Simulation summary

HSE06 hybrid DFT run on orthorhombic Hf₃Ni (Cmcm) finished: calculated Eg = 0.00 eV
HISS run on trigonal Sr₆IrO (P3̄1m) finished: calculated Eg = 0.00 eV
EAM (force field) run on Cu3Al (P63/mmc), -2.25% biaxial strain in the (10-10) plane finished: atomic volume = 11.4 Å^3/atom
GW (G₀W₀@r2SCAN) run on CTe2 (Pbcn), at 1.5 GPa finished: calculated Eg = 1.16 eV
PET-OMAD-S (machine-learned potential) run on trigonal Rh₃Zn₂Sb (P3̄m1) finished: atomic volume = 14.3 Å^3/atom
MACE-MPA-0 (machine-learned potential) run on orthorhombic Zr₂CdN (Cmcm) finished: arithmetic mean of the Voigt and Reuss shear moduli = 70.10 GPa, Young's modulus (Voigt–Reuss–Hill average) = 176.9 GPa, polycrystalline Poisson's ratio ν (Hill average) = 0.262, aggregate compressional wave velocity VP = 5.401 km s⁻¹, S-wave velocity of the polycrystalline material = 3.069 km s⁻¹, θD from elastic constants = 393.3 K
DFT (PBEsol) run on rhombohedral CdBe₄SSe₄ (R3m) finished: ΔEf = -0.71 eV atom⁻¹
PBEsol+DMFT run on tetragonal VFe₃ (I4/mmm), lattice fixed to that of VPt₃ finished: maximum long-time d-shell magnetic moment in the paramagnetic phase = 2.072 Bohr magnetons, largest instantaneous d-shell magnetic moment = 2.544 Bohr magnetons
PBEsol+DMFT run on orthorhombic ordered MnS₀.₂₅Se₀.₇₅ (Amm2), lattice fixed to that of Zn₄SSe₃ finished: maximum long-time d-shell magnetic moment in the paramagnetic phase = 4.732 Bohr magnetons, largest instantaneous d-shell magnetic moment = 4.760 Bohr magnetons
r2SCAN meta-GGA run on monoclinic GeS₂ (germanium disulfide) (P2₁/c) finished: average nearest-neighbor distance at the 4-coordinate Ge site = 2.232 angstrom
PBE+U run on monoclinic Eu₂Re₃B₆ (C2/c) finished: ΔEf = -0.26 eV atom⁻¹
r2SCAN meta-GGA run on cubic TlYbF₃ (Pm3̄m) (remark: doubtful: two programs disagree under PBEsol) finished: ΔEf = -3.55 eV atom⁻¹